Simulation summary

TlTe2 in C2/m by PBEsol (remark: doubtful) => lattice constant a 8.168 Å
AlGaSSe2 in Cc by PBEsol => volume 24 Å³/atom
Ta5VCo10 in Immm by PBEsol => volume 12 Å³/atom
Ti4NiAg in P4/mmm, (110) biaxial strain, ε = -1% by LDA => density of states within about 0.2 eV of the Fermi level 0.686 states/eV per atom
Ca3Cd in Cmcm by PBEsol => density of states within about 0.2 eV of the Fermi level 1.129 states/eV per atom
B5P2AsSb2 in P1, P1 ordering, 56% unlike pairs by LAK => hole mass (harmonic mean over directions) 0.266 m_e
A15 V3Co, under uniaxial strain of -2% in the [001] direction by PBEsol => density of states within about 0.2 eV of the Fermi level 0.778 states/eV per atom, energy relative to the unstrained cell 6.208 meV/atom, uniaxial stress, positive in tension -8.237 GPa
Mn4NiIn5 in P4/mmm by PET-OMat-S (machine-learned potential) => lowest optical phonon at the zone centre (negative if imaginary) 41.80 cm⁻¹
ZrSiS4 in I41/amd by PBEsol => volume 21 Å³/atom
gallium dibromide in C2/m, at 1.5 gigapascals by GW (G0W0@r²SCAN) => onset of strong absorption (10 per μm) 4.828 eV, reflectance at 589 nm 11.44 %, refractive index at 589 nm 2.022, extinction coefficient at 589 nm 0.000, refractive index at 193 nm 2.265, extinction coefficient at 193 nm 0.671
Zr3NiLiCuAl3 in P-62c by HSE06 => theoretical band gap 0.0 eV
Co2Pt2NiAl in C2/m, 120° spin spiral by LDA => largest spin moment on one atom 0.507 μB, energy relative to the parallel start 86.82 meV per Co atom
HgZn4S5 in I-4 by Stillinger-Weber (force field) => elastic constant C44 28.07 GPa, Poisson's ratio (Hill average) 0.365, longitudinal speed of sound in a polycrystal 4.812 km/s, transverse speed of sound in a polycrystal 2.221 km/s, elastic Debye temperature 271.0 K
Hf3FeIr2 in P4/mmm, using the Hf3FeCo2 cell parameters by PBEsol (remark: doubtful) => net moment 0.1 μB/atom
Si4CSn3 in Pmm2, +2% biaxial strain parallel to (001), zero out-of-plane strain by SCAN => theoretical band gap 0.0 eV
La8P2Te4SeS in C2/m by PBEsol => volume 29 Å³/atom